When the Mn(Ga)–As(N) center in gallium(III) nitride (GaN) (charge -1, spin 5/2, about C3v symmetry, nucleus: Ga with 4 N at 1.90 to 1.96 Å, 3.23 Å from the atom with the most spin, mean of 6 alike) is calculated with HSE06 hybrid DFT, the ⁶⁹Ga nuclear quadrupole coupling eQV_zz/h is -15.8 MHz, the η_EFG is 0.37, the spin density integrated over the atom's Voronoi cell is 0.009 electrons, the s contribution to the site's PAW-sphere spin magnetisation is 0.003 electrons, the p-orbital spin population in the atom's PAW sphere is 0.003 electrons and the N_d↑ − N_d↓ in the atom's PAW sphere is 0.002 electrons. When Ca on Ga's site next to F on O's site in β-Ga2O3 in C2/m (charge +1, spin 1/2, on the O site with 3 Ga at a mean 1.91 Å and the Ga site with 6 O at a mean 2.00 Å, about C1 symmetry, nucleus: Ga with 6 O at 1.93 to 2.07 Å, 2.07 Å from the atom with the most spin) is calculated with PBEsol on HSE06 geometries, the ⁶⁹Ga nuclear quadrupole coupling eQV_zz/h is 10.1 MHz and the spin density integrated over the atom's Voronoi cell is -0.004 electrons.